transition-state theory on r2SCAN+rVV10 run on bare Mo(110), reaction [C5H13O2Si]* + Mo(NtBu)2(NMe2)2 → NMe2* + [C5H13O2Si]Mo(NtBu)2(NMe2)* (Mo(NtBu)2(NMe2)2 = bis(tert-butylimido)bis(dimethylamido)molybdenum) at a full inhibitor layer of trimethoxy(propyl)silane (bound by Si(nPr)(OMe)3 → SiC5H13O2* + CH2O* + ½ H2; 2.0 per nm²), 1.54 nm² cell, gas at 10 Pa (remark: not checked against measurements; from a constrained structure, not a true saddle; with estimated vibrations) finished: log10 of the prefactor of the reaction from the adsorbed state in s⁻¹ (250 °C) = 9.5, log10 of the rate constant of the reaction from the adsorbed state in s⁻¹ (250 °C) = -19.0
transition-state theory on r2SCAN+rVV10 run on amorphous SiO2 surface bearing 4.1 OH groups per nm², reaction Mo(cht)(CO)3 → Mo(cht)(CO)2* + CO (Mo(cht)(CO)3 = tricarbonyl(cycloheptatriene)molybdenum) at a full inhibitor layer of trimethoxy(propyl)silane (bound by Si(nPr)(OMe)3 + H* → SiC5H13O2* + CH4O; 2.8 per nm²), 1.45 nm² periodic slab, gas held at 10 Pa (remark: not checked against measurements; a structure isn't fully relaxed; from a constrained structure, not a true saddle; one patch of a glass that a learned potential made; the slab has a lower form; with estimated vibrations) finished: log10 of the prefactor of the reaction from the adsorbed state in s⁻¹ (250 °C) = 12.8, log10 of the rate constant of the reaction from the adsorbed state in s⁻¹ (250 °C) = -32.3
transition-state theory on r2SCAN+rVV10 run on β-Si3N4(0001) with 6.0 OH and 6.0 NH per nm², reaction Ru(acac)2(CO)2 → Ru(acac)2(CO)* + CO (Ru(acac)2(CO)2 = bis(acetylacetonato)dicarbonylruthenium), 1.50 nm² cell, gas at 10 Pa (remark: this method missed its lab check on sticking probabilities; a lower path may exist; the saddle may be that of another motion; the slab has a lower form; with estimated vibrations) finished: log10 of the prefactor of the reaction from the adsorbed state in s⁻¹ (250 °C) = 13.2, log10 of the rate constant of the reaction from the adsorbed state in s⁻¹ (250 °C) = -7.3
transition-state theory on r2SCAN+rVV10 run on clean Ru(0001), reaction Ru(tmm)(CO)3 → C7H5O3Ru* + H* (by C-H scission; Ru(tmm)(CO)3 = tricarbonyl(trimethylenemethane)ruthenium) at a full inhibitor layer of HCOOH (bound by HCOOH → CHO2* + ½ H2; 7.6 per nm²), 1.57 nm² periodic slab, gas held at 10 Pa (remark: not checked against measurements; a higher saddle may lie on the way; an unconfirmed saddle; the inhibitors move aside, over an unknown barrier; with estimated vibrations) finished: log10 of the prefactor of the reaction from the adsorbed state in s⁻¹ (250 °C) = 12.5, log10 of the rate constant of the reaction from the adsorbed state in s⁻¹ (250 °C) = -16.6
transition-state theory on r2SCAN+rVV10 run on amorphous Al2O3 surface bearing 7.2 OH groups per nm², reaction [C5H7O2]* + Mo(NMe2)4 → NMe2* + [C5H7O2]Mo(NMe2)3* (Mo(NMe2)4 = tetrakis(dimethylamido)molybdenum) at a full inhibitor layer of acetylacetone (enol) (bound by Hacac + OH* → C5H7O2* + H2O; 3.6 per nm²), 1.11 nm² periodic slab, gas held at 10 Pa (remark: not checked against measurements; a higher saddle may lie on the way; from a constrained structure, not a true saddle; one patch of a glass that a learned potential made; the slab has a lower form; with estimated vibrations) finished: log10 of the prefactor of the reaction from the adsorbed state in s⁻¹ (250 °C) = 9.4, log10 of the rate constant of the reaction from the adsorbed state in s⁻¹ (250 °C) = -11.5
transition-state theory on r2SCAN+rVV10 run on clean W(110), reaction [C5H4N]* + Ru(tmm)(CO)3 → [C5H4N]Ru(tmm)(CO)2* + CO (Ru(tmm)(CO)3 = tricarbonyl(trimethylenemethane)ruthenium) at a full inhibitor layer of pyridine (bound by pyridine → C5H4N* + ½ H2; 4.7 per nm²), 1.48 nm² periodic slab, gas held at 10 Pa (remark: not checked against measurements; from a constrained structure, not a true saddle; other bonds change too; with estimated vibrations) finished: log10 of the prefactor of the reaction from the adsorbed state in s⁻¹ (250 °C) = 10.4, log10 of the rate constant of the reaction from the adsorbed state in s⁻¹ (250 °C) = -16.2
transition-state theory on r2SCAN+rVV10 run on bare (100) face of TiN, reaction MoCp2H2 → MoH2(C5H5)* + C5H5* (MoCp2H2 = bis(cyclopentadienyl)dihydridomolybdenum) at a full inhibitor layer of acetic acid (bound by AcOH → C2H3O2* + ½ H2; 5.6 per nm²), 1.78 nm² periodic slab, gas held at 10 Pa (remark: not checked against measurements; from a constrained structure, not a true saddle; with estimated vibrations) finished: log10 of the prefactor of the reaction from the adsorbed state in s⁻¹ (250 °C) = 12.3, log10 of the rate constant of the reaction from the adsorbed state in s⁻¹ (250 °C) = -33.6
transition-state theory on r2SCAN+rVV10 run on amorphous HfO2 with 6.7 OH per nm², reaction O-H* + HfCp(NMe2)3 → O-Hf(C5H5)(NMe2)2* + HNMe2 (HfCp(NMe2)3 = (cyclopentadienyl)tris(dimethylamido)hafnium) at a full inhibitor layer of methanethiol (bound by MeSH + OH* → CH3S* + H2O; 3.3 per nm²), 1.19 nm² cell, gas at 10 Pa (remark: not checked against measurements; a spectator ligand has slipped on or left its metal; one patch of a glass that a learned potential made; the top may be a constrained point on the way into the layer; with estimated vibrations) finished: log10 of the prefactor of the reaction from the adsorbed state in s⁻¹ (250 °C) = 8.1, log10 of the rate constant of the reaction from the adsorbed state in s⁻¹ (250 °C) = -8.6
transition-state theory on r2SCAN+rVV10 run on bare Cu(111), reaction [C5H4N]* + HfCp(NMe2)3 → NMe2* + [C5H4N]Hf(C5H5)(NMe2)2* (HfCp(NMe2)3 = (cyclopentadienyl)tris(dimethylamido)hafnium) at a full inhibitor layer of pyridine (bound by pyridine → C5H4N* + ½ H2; 4.7 per nm²), 1.48 nm² cell, gas at 10 Pa (remark: not checked against measurements; from a constrained structure, not a true saddle; with estimated vibrations) finished: log10 of the prefactor of the reaction from the adsorbed state in s⁻¹ (250 °C) = 12.7, log10 of the rate constant of the reaction from the adsorbed state in s⁻¹ (250 °C) = -42.8